{"formula": "Hf2VAu", "sg": "P4/nmm, tetragonal", "xc": "r2SCAN", "net magnetization [Bohr magnetons per atom]": 0.0}
{"formula": "RuSiO5", "sg": "P1, triclinic", "xc": "r2SCAN+rVV10", "net magnetization [Bohr magnetons per atom]": 0.0}
{"formula": "YPd3Bi3", "sg": "Pmm2, orthorhombic", "xc": "r2SCAN+rVV10", "net magnetization [Bohr magnetons per atom]": 0.0}
{"formula": "AlV2O4", "sg": "Imma, orthorhombic", "xc": "r2SCAN+U", "remark": "the magnetic order is undecided", "net magnetization [Bohr magnetons per atom]": 0.0}